DFT results

Within r²SCAN+rVV10//rev-vdW-DF2, CH2OH adsorbed on Mo(321) (remark: the same calculation in rev-vdW-DF2 missed its lab check) is found to have a formation energy w.r.t. CH$_4$(g) + H$_2$O(g) + H$_2$(g) of 0.24 eV.
atomic Ru adsorbed on Ru(0001) precovered with 15.7 Si per nm² (1.02 nm² cell) was studied in rev-vdW-DF2 (remark: this method missed its lab check on clean surfaces; the layer is metastable), where its formation energy referenced to solid Ru equals 0.43 eV and its coverage-induced change in adsorption energy from the clean surface (positive if weaker) equals -0.91 eV.
N occupying the oxygen site in a-InGaZnO$_4$ (O site with Ga, Zn and In neighbors at 1.81, 2.00 and 2.10 Å in the pristine host, Fermi level at the CBM, relative to ½N$_2$ and ½O$_2$) was studied in HISS (remark: a learned potential made the glass; not checked against measurements, and a related check on crystals missed; one site in one model), where its E^f (q = +1) equals 5.93 eV and its E^f (q = -1) equals 3.95 eV.
Within RPBE//rev-vdW-DF2, CH adsorbed on Rh(111) already carrying 4.0 C adatoms per square nanometre (periodic surface cell of 1.01 square nanometres) (remark: the same calculation in rev-vdW-DF2 missed its lab check on clean surfaces) is found to have a formation energy relative to CH$_4$(g) and H$_2$(g) of 1.27 eV and a coverage-induced change in adsorption energy from the clean surface (positive if weaker) of 0.25 eV.